Calculated properties

LiTlO (space group No. 166) by HSE06 → computed lowest direct bandgap 2.04 eV